r2SCAN+rVV10 gives ZrC5H5Br3 (P-1) a formation energy of -0.50 eV/atom.
DFT (r2SCAN) gives Cu2NiSi (I-4m2, no. 119) a nearest neighbours (Cu–Cu) of 2.49 Å, a nearest neighbours (Cu–Ni) of 2.49 Å and a nearest neighbours (Cu–Si) of 2.49 Å.
DFT (r2SCAN) gives Ce3Al (P63/mmc, no. 194) a resistivity times mean free path along worst axis of 44.1 ×10⁻¹⁶ Ω m².
DFT (r2SCAN) predicts that Sc3Pt4Al7 (C2/m, no. 12) has a width of hyperbolic range of 0.00 eV and a mean interband ε2 from 800 to 2500 nm of 45.
r2SCAN+rVV10 gives RbPu2Cl5 (I4/mcm, no. 140) a states at Fermi level with spin-orbit coupling of 0.32 per eV per atom.
DFT (r2SCAN) gives Hf4IrBi2 (I4/mcm, no. 140) an electrons per atom (filled shells, Bi 6p) of 3.6 and a band centre from the Fermi level (filled shells, Bi 6p) of -3.18 eV.
r2SCAN shifted to the HSE06 gap predicts that Li2HfTiIr2Ge2 (P-4m2) has a refractive index at long wavelengths of 3.88, an electronic permittivity of 15.0, a refractive index at 589 nm of 4.61, a birefringence at long wavelengths of 0.005, a birefringence at 589 nm of 0.043 and an onset of direct absorption at 1 per μm of 2.43 eV.
DFT (r2SCAN) gives Ba2LaBiO6 (R-3, no. 148) an electron effective mass of 0.57 m_e.
DFT (r2SCAN) predicts that Ca2PdAl6 (P-3m1) has a colour CIELAB (L*) of 82, a colour CIELAB (a*) of 2, a colour CIELAB (b*) of -1 and a colour CIELAB (C*) of 2.
DFT (r2SCAN) predicts that Ca4Al6CrO16 (I-4, no. 82) has a mean Bader basin volume (Ca) of 13.4 Å³, a mean Bader basin volume (Al) of 3.5 Å³, a mean Bader basin volume (Cr) of 7.5 Å³ and a mean Bader basin volume (O) of 19.7 Å³.
DFT (r2SCAN) gives triiron nitride (C2221, no. 20) an absorption of a small sphere in water (400 to 700 nm) of 15 μm²/μm³ and an absorption of a small sphere in water (700 to 1350 nm) of 4.5 μm²/μm³.
r2SCAN+rVV10 gives Ba2BiAlSe5 (Cmc21) a distance to the next valence band of 0.02 eV.